DFT results

* Sr3ZnPtO6 (R-3c), Ga substituting for Zn, 1 in 4: HSE total magnetization of the cell 1 μ_B, max. atomic spin moment m_s 0.284 μ_B
* Sr2HfPtO6 (C2/m), In substituting for Hf, 1 in 4: HISS (remark: doubtful) total magnetization of the cell 1 μ_B
* wurtzite MgTe, Ti at the Mg position (TiMg), 1 of 24 replaced: DFT-LDA total magnetization of the cell 2.005 μ_B, max. atomic spin moment m_s 1.512 μ_B
* α-MoNiO4 (C2/m, monoclinic), Fe at the Ni position (FeNi) (site 2 of 2), 1 of 4 replaced: DFT-LDA total magnetization of the cell 10 μ_B, max. atomic spin moment m_s 3.621 μ_B
* PbCr2Tl2O8 (R-3m, rhombohedral), neutral O vacancy defect (VO) (site 1 of 2), 26-atom simulation cell: r2SCAN+rVV10 total magnetization of the cell 2 μ_B, max. atomic spin moment m_s 1.572 μ_B
* GaInBa2O5 (Ima2, orthorhombic), Hg at the Ga position (HgGa), 1 of 4 replaced: DSH (remark: doubtful) total magnetization of the cell 1 μ_B
* Y4Ba3O9 (R3, rhombohedral), Au at the Y position (AuY) (site 4 of 4), dopant: Au, 25%: GGA-PBEsol total magnetization of the cell 2 μ_B, max. atomic spin moment m_s 0.833 μ_B
* Pd6PtCr (P4/mmm, tetragonal), Ga at the Pt position (GaPt), 1 of 4 replaced: r2SCAN+SOC (remark: doubtful) total magnetization of the cell 10.74 μ_B
* orthorhombic MgSiN2, Rh at the Mg position (RhMg), 1 of 8 replaced: SCAN total magnetization of the cell 1 μ_B, max. atomic spin moment m_s 0.738 μ_B
* UMnO4 (Imma), neutral U vacancy, 24-atom cell: GGA-PBEsol (remark: doubtful: the moment doesn't fit the electron count, so bands are partly filled on this k-mesh) total magnetization of the cell 13.33 μ_B, max. atomic spin moment m_s 3.107 μ_B
* scheelite WCaO4, Sc at the Ca position (ScCa), 1 of 8 replaced: GAM total magnetization of the cell 1 μ_B, max. atomic spin moment m_s 0.303 μ_B
* Al2Ga2P3Sb (P3m1, trigonal), neutral Sb vacancy defect (VSb), 32-atom simulation cell: r²SCAN (remark: doubtful: the moment doesn't fit the electron count, so bands are partly filled on this k-mesh) total magnetization of the cell 0.556 μ_B, max. atomic spin moment m_s 0.059 μ_B
* CsKCl2F2 (I4mm), Ba substituting for Cs, 1 in 5: r²SCAN total magnetization of the cell 1 μ_B, max. atomic spin moment m_s 0.456 μ_B
* Ga6Al2P7Sb (P1), neutral P vacancy (site 5 of 7), 32-atom cell: DFT-LDA (remark: doubtful) total magnetization of the cell 0.411 μ_B, max. atomic spin moment m_s 0.138 μ_B
* AuNa3K2O4 (C2/m, monoclinic), neutral interstitial K (K_i), 30-atom simulation cell: r2SCAN+D3(BJ)-ATM total magnetization of the cell 1 μ_B, max. atomic spin moment m_s 0.418 μ_B
* AlGa7P8 (Pm, monoclinic), neutral Ga vacancy defect (VGa) (site 1 of 5), 32-atom simulation cell: r2SCAN+rVV10 (remark: doubtful: the moment doesn't fit the electron count, so bands are partly filled on this k-mesh) total magnetization of the cell 2.852 μ_B, max. atomic spin moment m_s 0.377 μ_B